First-principles data

We ran DFT-r2SCAN on Ba$_3$F$_{12}$In$_2$ (space group P4/mbm) and found that its energy above the hull (EAH) is 0.0 meV per atom, its E$_{coh}$ per atom is 4.87 eV atom⁻¹ and its crystallographic density D$_x$ is 5.61 g/cm^3. We ran r2SCAN+rVV10 on Ba$_2$Bi$_2$Se$_5$ (space group P$\bar{3}$m1) and found that its electron affinity of the monolayer is 5.18 eV, its monolayer thickness between outermost atomic centers is 14.69 Å, its monolayer strain on release from the crystal is -0.4 %, its centre-to-centre layer separation in the crystal is 17.28 Å and its d$_{min}$ (interlayer, atom to atom) is 3.66 Å. When P on In's site in ZnInGaO4 (space group R3m) is calculated with r2SCAN with HSE06 band edges (remark: further charges may be stable), the (+1/+2) defect level above the top of the valence band is 2.90 eV, the (+1/+2) defect level below the bottom of the conduction band is 0.11 eV and the (0/+1) defect level below the bottom of the conduction band is 0.03 eV. When the (0001) face of PTeY$_2$ (space group P6$_3$/mmc) (terminated by a half layer of Te over Y) is calculated with r2SCAN+rVV10, the vertical relaxation of surface tellurium (negative towards the centre of the slab) is -0.06 Å. We ran DD-RSH-CAM on Mg vacancy in Ca2Mg2GeSi (space group P4mm) and found that its (−1/0) defect level above the top of the valence band is 0.01 eV, its (−1/0) defect level below the bottom of the conduction band is 0.38 eV, its (−2/−1) defect level above the top of the valence band is 0.04 eV and its (−2/−1) defect level below the bottom of the conduction band is 0.34 eV. When Be on B's site in NaBS2O8 (space group P2/c) (in the growth that favours it most) is calculated with r2SCAN with HSE06 band edges (remark: further charges may be stable), the energy of formation for net charge 0 with the electron chemical potential at the VBM is 1.00 eV and the energy of formation for net charge -1 with the electron chemical potential at the VBM is 3.46 eV. We ran r2SCAN+rVV10 on the (011) face of GeNa$_3$Te$_3$ (space group P2$_1$/c) (terminated by Na over Na) and found that its vertical relaxation of surface sodium (negative towards the centre of the slab) is -0.39 Å. When the (10$\bar{1}$1) face of PbSnTe$_2$ (space group R$\bar{3}$m) (terminated by a half layer of Pb over Te, from the bulk band edges) is calculated with DFT-HSE06, the E$_{vac}$ − E$_{VBM}$ is 4.29 eV. We ran r2SCAN with HSE06 band edges on an Al$_{i}$ center in monoclinic aluminum orthoniobate (growth conditions most conducive to defect formation) and found that its midgap formation energy is 0.28 eV. We ran DFT-r2SCAN on the (001) surface of La4NiSi3 (space group Pmm2) (ending in La over Si, Si, La and La) and found that its work function φ is 2.24 eV. We ran DFT-r2SCAN on the (Ni$_{i}$ + Se$_{Si}$) complex in diamond cubic elemental silicon (space group Fd$\bar{3}$m) and found that its binding energy for Se$_{Si}^{+2}$ + Ni$_{i}^{0}$ -> (Se$_{Si}$–Ni$_{i}$)$^{+2}$ (energy released on pairing) is -0.05 eV, its binding energy for Se$_{Si}^{+1}$ + Ni$_{i}^{0}$ -> (Se$_{Si}$–Ni$_{i}$)$^{+1}$ (energy released on pairing) is 0.03 eV and its binding energy for Se$_{Si}^{0}$ + Ni$_{i}^{0}$ -> (Se$_{Si}$–Ni$_{i}$)$^{0}$ (energy released on pairing) is 0.18 eV. We ran r2SCAN with HSE06 band edges on a Va$_{Be}$ center in B3 beryllium telluride (growth conditions most conducive to defect formation) (remark: further charges may be stable) and found that its energy of formation for net charge -1 with the electron chemical potential at the VBM is 1.98 eV and its energy of formation for net charge -2 with the electron chemical potential at the VBM is 3.23 eV. We ran r2SCAN with HSE06 band edges on Al$_2$GaP$_3$ (space group Cc) and found that its p-type limit of E$_F$ − E$_V$ is -0.22 eV and its n-type doping limit (E$_{CBM}$ − E$_F$) is -0.60 eV. When the (Mg$_{Ti}$ + F$_{O}$) complex in anatase (titanium(IV) oxide) is calculated with DFT-r2SCAN (remark: the host may rearrange around F_O–Mg_Ti(+1)), the (−1/+1) defect level above the top of the valence band is 0.22 eV. When the (0001) face of GaLaZn (space group P6$_3$/mmc) (terminated by La over ZnGa) is calculated with DFT-r2SCAN, the work function φ is 2.97 eV. When the (100) surface of BeO (space group P42/mnm) (ending in BeO over BeO, from the bulk band edges) is calculated with DFT-HSE06, the conduction band minimum below the vacuum level is -0.88 eV. When BeO (P63mc) is measured, the electron affinity is 1.5 eV.